Computed values

Q: What does r2SCAN+rVV10 give for PtBrCl2 (C2/m)?
A: The computed Kane energy parameter of the lowest vertical band-to-band transition is 0.07 eV.

Task: estimate the r2SCAN result for BaGaGeH (P3m1).
Answer: computed Kane energy parameter of the lowest vertical band-to-band transition 13.52 eV and computed absorption onset offset E_onset − Eg 0.05 eV

Task: estimate the r2SCAN result for Na2KAs (Fm-3m).
Answer: computed Kane energy parameter of the lowest vertical band-to-band transition 8.34 eV

Task: estimate the r2SCAN result for HgSbO3 (P-31m).
Answer: computed Kane energy parameter of the lowest vertical band-to-band transition 3.48 eV

Task: estimate the r2SCAN+D4 result for Bi2YLi3Se2S4 (C2/m).
Answer: computed Kane energy parameter of the lowest vertical band-to-band transition 2.09 eV and computed absorption onset offset E_onset − Eg 0.19 eV

Q: What does r2SCAN give for Sr2AsH (R-3m)?
A: The computed Kane energy parameter of the lowest vertical band-to-band transition is 0.05 eV and the computed absorption onset offset E_onset − Eg is 0.51 eV.

Q: What does r2SCAN+rVV10 give for InLiNa2P2 (Ibam)?
A: The computed Kane energy parameter of the lowest vertical band-to-band transition is 0.00 eV and the computed absorption onset offset E_onset − Eg is 0.39 eV.

Task: estimate the r2SCAN+rVV10 result for BaSbO3 (R-3) (gap: HSE06, wavelength: 589, thickness: 500).
Answer: computed Kane energy parameter of the lowest vertical band-to-band transition 3.37 eV